DFT results

monoclinic Ga₂O₃, phosphorus-on-oxygen substitution (PO), on the 4i site with 3 Ga neighbours at a mean 1.87 Å | DD-RSH-CAM (remark: an unsure finite-size correction; the host's gap may be too wide; this method missed its lab check) | charge-state transition level (5+/7+) referenced to the VBM: 1.63 eV | charge-state transition level (5+/7+) under the CBM: 4.09 eV